First-principles data

Within r2SCAN meta-GGA, LaNi3Si (P4mm) is found to have a universal elastic anisotropy (AU) of 0.57.
Within r2SCAN meta-GGA, Sc4FeTe (C2/c) is found to have a universal elastic anisotropy (AU) of 3.4.
Within r2SCAN meta-GGA, Zr4Co4Ge7 (I4/mmm) is found to have a universal elastic anisotropy (AU) of 0.09.
Within r2SCAN meta-GGA, Nb5Fe (P4/mmm) is found to have a universal elastic anisotropy (AU) of 0.54.